First-principles data

LDA on rescaled PBEsol geometries gives the step along [-12-10] (that of faces tilted towards (0001)) on the (10-11) surface of Co (P63/mmc) (unreconstructed, terrace ending in a close pair of planes, one layer high, from the vicinal (10-12) surface with terraces 5.5 Å wide, lowest-energy edge termination in PBEsol, whose least coordinated atom is Co with 7 neighbours) (remark: the same calculation in r2SCAN+rVV10 missed its lab check; depends on the convention for the terraces' area, here their perpendicular projection) a formation energy per step-edge period of 287 meV and a step energy per unit length of 118.2 meV/Å.